Compound	Symmetry	experiment	Theory	Result
C2H6Cl5TaSe	Cmc2_1	-	r²SCAN+D3(BJ)	D_calc 3.007 g cm⁻³; mean nearest-neighbour distance 1.636 Å; a-axis length 8.030 Å; lattice constant b 11.89 Å; cell length c 10.81 Å; ⟨d⟩ from the Se site to its 2 NNs 1.947 Å
VPd7	Fm-3m	-	DFT (r2SCAN)	D_calc 11.14 g cm⁻³; mean nearest-neighbour distance 2.758 Å; a-axis length 7.800 Å; ⟨d⟩ from the Pd site to its 12 NNs 2.758 Å
WO3	R-3c	WO3 (P21/c): density = 7.27 g/cm³ (X-ray density)	DFT (r2SCAN)	D_calc 7.322 g cm⁻³; mean nearest-neighbour distance 1.906 Å; a-axis length 5.254 Å; cell length c 13.19 Å; ⟨d⟩ from the W site to its 6 NNs 1.906 Å
HfVSeTe3	Pm	-	r²SCAN+rVV10	D_calc 7.101 g cm⁻³; mean nearest-neighbour distance 2.684 Å; a-axis length 6.557 Å; lattice constant b 3.747 Å; cell length c 6.579 Å; lattice angle β of the conventional cell 90.69 °